Computed values

When the calcium vanadium oxide CaV2O5 (Pmmn, No. 59) is calculated with r2SCAN+D3(BJ) (remark: not the ground state), the highest spin magnetic moment among all atomic sites is 0.778 μ_B.
When a (010)-oriented film of Nb3MoRu2 intermetallic (roughly 13 Å in thickness, a {110} face of the cubic parent, outermost ruthenium substituted with iridium) is calculated with PBEsol, the mean nearest-neighbour (NN) spacing is 2.696 Å, the out-of-plane distance between the outermost atoms is 11.30 Å and the distance from a substituted site to the nearest host atom in the film is 2.631 Å.
We ran HSE06 on the (11-20) surface of Sc2SbSe (P-6m2) (9.8 Å film) and found that its WF is 3.8 eV.
We ran PBEsol on zirconium-site yttrium in a sheet of zirconium tin selenide ZrSnSe4 (sublattice concentration 1/4) and found that its WF is 6.1 eV.